Calculated properties

HSE12 run on rhombohedral Lu6MoO12 [R-3] finished: theoretical minimum direct band gap = 4.144 eV